Calculated properties

## ZrN (Fm-3m), free-standing 0.92 nm thick (100) film, 4 atomic layers
DFT-r2SCAN results
remark: this method missed its lab check on elements' work functions
work function: 1.96 eV

## AlIr (Pm-3m), free-standing (110) nanofilm (thickness 1.48 nm), thickness of 7 atomic planes
PBEsol on rescaled r2SCAN geometries results
remark: this method missed its lab check on elements' work functions
work function: 5.13 eV

## Cu(110) + 1.4 Cl/nm² (adsorbed on the bare surface), simulation cell with a 0.72 nm² cross-section parallel to the surface
rev-vdW-DF2//r2SCAN+rVV10 results
remark: r2SCAN+rVV10 missed its lab check on level shifts
work function: 5.16 eV
modification-induced work function change, ΔΦ: 0.44 eV

## initially bare Mo(100), after adsorbing 30.3 F per nm², 0.79 nm² cell
rev-vdW-DF2//r2SCAN+rVV10 results
remark: a rebuilt layer, which a real surface needn't reach; its electronic state is in doubt; r2SCAN+rVV10 missed its lab check on level shifts; r2SCAN+rVV10's magnetism here may be an artefact
work function: 6.34 eV
modification-induced work function change, ΔΦ: 1.99 eV

## NH-covered Si-terminated C49-TiSi2(021) surface (cell axes a < c < b), 1.36 nm² of surface per periodic cell
rev-vdW-DF2 results
remark: the surface itself rearranges; a forced packing, past saturation
work function at a coverage of 16.2 per nm²: 4.39 eV
average net Bader charge on each adsorbate at 16.2 nm^-2: -1.40 e

## Ir(111) + 15.7 Br/nm² (adsorbed on the bare surface), simulation cell with a 0.76 nm² cross-section parallel to the surface
rev-vdW-DF2//r2SCAN+rVV10 results
remark: a rebuilt layer, which a real surface needn't reach; r2SCAN+rVV10 missed its lab check on level shifts
work function: 6.48 eV
modification-induced work function change, ΔΦ: 0.71 eV

## TaN (tantalum nitride) (P-6m2), free-standing (11-20) nanofilm (thickness 1.17 nm), thickness of 8 atomic planes
PBEsol on rescaled r2SCAN geometries results
remark: this method missed its lab check on elements' work functions
work function: 4.45 eV

## CHC/θ-CuAl2(001), Al-terminated surface, 1.46 nm² of surface per periodic cell
rev-vdW-DF2 results
remark: the surface itself rearranges; the thin slab's top layer has slid
work function at a coverage of 5.5 per nm²: 3.76 eV
average net Bader charge on each adsorbate at 5.5 nm^-2: -2.86 e